Simulation summary

crystal; case; functional; remark; isotropic ⁹¹Zr HFCC [MHz]
monoclinic zirconia; oxygen-site chlorine complexed with a vacant oxygen site, charge 0, spin 1/2, on the O site with 3 Zr at a mean 2.09 Å and the O site with 3 Zr at a mean 2.09 Å, about C1 symmetry, nucleus: Zr with 5 O at 2.11 to 2.34 Å and 1 Cl at 2.42 Å, with the most spin; DD-PBE0 on HSE06 geometries; "hardly checked against measurements for such a metal; much of the isotropic part may be the PAW potential's error; the isotropic part is numerically unsure by about 3 MHz; the orbital term is left out, and may be large; the isotropic part lacks core polarization"; 44.4